Y4AsS3 (I4/mmm) / optB88-vdW / formation enthalpy -2.24 eV atom⁻¹
Ta4TiVN6 (P-6) / r2SCAN meta-GGA / formation enthalpy -1.39 eV atom⁻¹
Hf3SeS (Cmcm) / B3PW91 / volume per atom 22.0 A^3/atom
Rb2ThAu2Te4 (C2/m) / PET-MAD-S 1.6 (machine-learned potential) / lowest optical phonon frequency at Γ (imaginary shown as negative) 16.26 cm^-1
Ti4Pt4PbSi3 (I-42m) / OFR2 (remark: doubtful) / effective mass of electrons 0.68 m₀
Sc3Co6ZnIn2 (C2/m) / r²SCAN+rVV10 / DOS within ~0.4 eV of EF 0.589 states/eV per atom
CaMg3Bi2N6 (P1) / WC (remark: doubtful: it includes the strain energy of another functional's geometry) / formation enthalpy -0.34 eV atom⁻¹
ordered Ta0.5Nb0.5 (Fd-3m) / r2SCAN meta-GGA / lattice constant a 6.607 Å / volumetric mass density 12.62 g cm⁻³ / avg. NN distance rNN 2.861 Å
B2PAs (P-4m2), at 8 gigapascals / r2SCAN meta-GGA / volume per atom 12.1 A^3/atom
WAlO4 (Cmmm), -4.5% uniaxial strain along [001] / vdW-DF2 / DOS within ~0.2 eV of EF 0.222 states/eV per atom / strain energy Es 23.56 meV atom⁻¹ / stress along the uniaxial loading direction (positive for tension) -16.31 GPa
YAgTe2 (P-42_1m) / r2SCAN meta-GGA / volume per atom 29.9 A^3/atom
HfNb2VN4 (P3m1) / r²SCAN+SOC / volume per atom 10.4 A^3/atom
ordered Hg0.75Mg0.25Se0.5Te0.5 (R3m) / r2SCAN meta-GGA / formation enthalpy -0.48 eV atom⁻¹
PdRu7Si4 (I-42m) / r2SCAN meta-GGA / lowest optical phonon frequency at Γ (imaginary shown as negative) 118.9 cm^-1
In2LuAlSe4S2 (P1) / GGA-PBEsol / vL (polycrystal) 4.317 km s⁻¹ / polycrystalline transverse sound velocity 2.168 km s⁻¹ / θD from the mean sound velocity 254.1 K
Y3AsTe2 (P-3m1), under biaxial strain of -0.75% in the (0001) plane / DFT-LDA / volume per atom 25.8 A^3/atom
La3CdAl3Ge2 (P-62m) / WC / DOS within ~0.2 eV of EF 0.383 states/eV per atom
ordered Ba0.5Sr0.5Ca2LaNi (I4/mmm) / r²SCAN+SOC / DOS within ~0.4 eV of EF 0.874 states/eV per atom
La2YHf (Pmmm) / r2SCAN meta-GGA / formation enthalpy 0.19 eV atom⁻¹
BaCu2Sn (R-3m) / GGA-PBEsol / ρλ figure of merit for basal-plane transport 15.50 10⁻¹⁶ Ω m² / ρλ product along [001] 35.86 10⁻¹⁶ Ω m² / ν_VRH 0.300 / vL (polycrystal) 3.588 km s⁻¹ / polycrystalline transverse sound velocity 1.917 km s⁻¹ / θD from the mean sound velocity 221.0 K
RbGdIn2I6 (R3) / MACE-MPA-0 (machine-learned potential) / Voigt–Reuss–Hill shear modulus 1.90 GPa / aggregate Young's modulus Y (VRH) 5.29 GPa / C11 11.90 GPa / C12 9.60 GPa / C13 6.27 GPa / C33 9.10 GPa
ZrCuIn (F-43m), in the unit cell of ZrAuIn / GGA-PBEsol / DOS within ~0.2 eV of EF 0.228 states/eV per atom / mean magnitude of the group velocity on the Fermi surface 2.493 10⁵ m/s
B2NP (P-4m2) / TASK / effective mass of electrons 0.29 m₀
ZrNb4 (R-3m) / HSE06 hybrid DFT / volume per atom 18.8 A^3/atom